Simulation summary

Q: What does HSE06 give for BiPPt$_{16}$ [C2/m]?
A: The computed band gap is 0.00 eV.

Task: estimate the HSE06 result for PtSe$_{10}$Sn$_2$Zr$_2$ [P3m1].
Answer: computed band gap 0.56 eV

Task: estimate the HSE06 result for LiCuVF6 [P312] (remark: doubtful).
Answer: computed band gap 0.00 eV

Q: What does evGW0@r²SCAN give for GeIn$_2$O$_6$Zn [R3] (-0.8% [0001] uniaxial strain)?
A: The computed band gap is 3.52 eV.

Q: What does B3PW91 give for geikielite (MgO$_3$Ti) [R$\bar{3}$] (-1.5% [0001] uniaxial strain)?
A: The computed band gap is 5.59 eV.
In experiments on unstrained MgO3Ti (R-3), the band gap is 3.7 eV (298 K).

Q: What does HSE06 give for Ca3PbSn2O9 [P-3m1]?
A: The computed band gap is 2.24 eV.

Q: What does r²SCAN give for Au$_2$Ga$_7$Sc [I4/mmm]?
A: The computed band gap is 0.00 eV.

Task: estimate the GW (G0W0@PBE) result for ordered Ba$_{0.5}$Sr$_{0.5}$O [P$\bar{6}$m2].
Answer: computed band gap 4.01 eV